## Sb4SeS5 (space group P21/m)
PBE0@PBE results
computed direct band gap: 2.299 eV

## rutile (titanium(IV) oxide)
GGA-PBE results
computed direct band gap: 1.888 eV
observed: smallest direct gap = 3.2 eV (rutile)

## monoclinic Ga1 K3 Se3 (space group P21/c)
WC results
computed direct band gap: 2.187 eV

## monoclinic Ge3 Si1 (space group Cm), under +2.25% shear between [001] and [010]
HSE06@PBE results
computed direct band gap: 0.785 eV

## Hf1 S1 Se1, two-dimensional structure, in-plane strain: +0.5%, biaxial
HSE06@PBE results
computed direct band gap: 2.593 eV

## hexagonal As1 Ca2 H1 (space group P-6m2), 6 GPa
DFT-LDA results
computed direct band gap: 1.667 eV

## rhombohedral Ge1 S1 Sn1 Te1 (space group R3m), biaxially strained by -1.2% in the (0001) plane
rev-vdW-DF2 results
computed direct band gap: 0.468 eV

## trigonal Mo2 S1 Se2 Te1 (space group P3m1), biaxially strained by -1.6% in the (0001) plane
GW (G₀W₀@PBE) results
computed direct band gap: 1.372 eV